Calculated properties

PBEsol run on zirconium silver boride (ZrAg3B2) (P6/mmm, No. 191), constrained to the ZrCo3B2 lattice finished: density of electronic states g(E) within roughly 0.2 eV on either side of the Fermi level = 0.312 states/eV per atom
PBEsol run on NiAg2In (P3m1), at 4 GPa finished: density of electronic states g(E) within roughly 0.2 eV on either side of the Fermi level = 0.521 states/eV per atom, average Fermi velocity = 5.542 10⁵ m/s
PBEsol run on VRuSi (F-43m), on the lattice of VNiSi finished: density of electronic states g(E) within roughly 0.2 eV on either side of the Fermi level = 1.335 states/eV per atom, average Fermi velocity = 2.577 10⁵ m/s
PBEsol run on copper bromide (Cu2Br3) (R-3c, No. 167) finished: density of electronic states g(E) within roughly 0.2 eV on either side of the Fermi level = 1.001 states/eV per atom, spin polarisation of the electronic states near the Fermi level = -12.09 %, maximum site-projected spin moment = 0.128 μB